First-principles data

single F-for-O substitution in an amorphous oxide with cation composition In:Ga:Zn = 2:1:2, threefold O site in the pristine host with Zn at 1.97 Å and In at 2.04 and 2.09 Å, EF = EC, ½F2 and ½O2 as references by HSE06 (remark: a learned potential made the glass; not checked against measurements; one site in one model) => formation energy (charge +1) -1.44 eV, formation energy (charge -1) 1.49 eV
non-crystalline SiO2 with 4.1 surface OH groups per square nanometer, MoO2Cl2 adsorbed on a full inhibitor layer of (diethylamino)trimethylsilane (bound by SiMe3(NEt2) + H* → SiC3H9* + C4H11N; 2.8 per nm²), less one molecule per cell,, lateral cell area: 1.45 nm² by r²SCAN+rVV10 (remark: not checked against measurements; one patch of a glass that a learned potential made; the slab has a lower form) => molecular adsorption energy (negative if bound) -0.56 eV